At the DFT (r2SCAN) level, a (11-20)-oriented surface of Zn2Au2LaMg (space group P-3m1, No. 164) (slab thickness = 6.7 Å) shows an E_vac − E_F of 3.9 eV. According to rVV10, InSbS2Se (space group P2_1/m, No. 11) has a calculated E_g (direct) of 1.103 eV. According to DFT (PBEsol), the (0001) surface of Zr3NO (space group R-3) (5.2 Å film) has a D(E) averaged from about 0.2 eV below to about 0.2 eV above E_F of 0.734 states/eV per atom. According to MACE-MPA-0 (machine-learned potential), Nb5Mo4Cu (space group P4/mmm) has a K_0 of 222 GPa.